[DFT (PBEsol)] zinc-blende ZnS(110), with one H2S for each top Zn, a third of them split into SH and H, band of the wag of SH2 bonded to Zn (mixed with the rock of SH2 bonded to Zn; the higher in wavenumber of 2 such; one mode per cell) at the reacting site before the step S-H* + SiMe3(NMe2) → S-SiMe3* + HNMe2, 1.2 nm² cell (remark: not checked against measurements): out-of-plane IR intensity per cell = 0.0 km/mol
[r2SCAN+rVV10] bare ruthenium (0001) substrate, band of the symmetric Ru-Si stretch of SiH bonded to three Ru (one mode per cell) at the reacting site after the step SiH3* → SiH2* + H* (earlier: SiH4 dissociates at its bond to H), 1.0 nm² cell (remark: not checked against measurements; other bonds also changed, which the equation doesn't show; the product may have lower forms): out-of-plane IR intensity per cell = 2.8 km/mol
[r2SCAN+rVV10] α-cristobalite SiO2(101) surface with 4.9 single silanol groups per nm², band of the O-H stretch of OH bonded to Hf and Si (one mode per cell) at the reacting site before the step O-Hf(NEtMe)(OH)2* + H2O → O-Hf(OH)3* + HNEtMe (earlier: Hf(NEtMe)4 binds at O-H and loses NEtMe as HNEtMe, then H2O replaces the grafted group's NEtMe with OH, releasing HNEtMe (twice)), 1.6 nm² cell (remark: not checked against measurements): out-of-plane IR intensity per cell = 11 km/mol
[DFT (PBEsol)] Mo(110) with O occupying threefold hollows at half-monolayer coverage, (2×1), band of the umbrella of CH3 bonded to N (mixed with the antisymmetric deformation of CH3 bonded to N; 2 modes per cell) at the reacting site after the step SiMe3(NMe2) → SiMe3* + NMe2*, 1.1 nm² cell (remark: not checked against measurements; the product may have lower forms): out-of-plane IR intensity per cell = 0.4 km/mol